Compound & Space group & Theory & Result \\
\hline
TiTa2O6 & P4_2/mnm, No. 136 & r2SCAN & site magnetic moment (max.) 0.90 μB; magnetisation μ_0M 0.00 T; spin polarization ratio at the Fermi energy (absolute value) 0.00 %; lowest energy among non-FM spin configurations, referenced to FM -33 meV per magnetic atom \\
Hf5Ta3N12 & I2_13, No. 199 & r2SCAN & magnetic moment per atom 0.00 μB/atom \\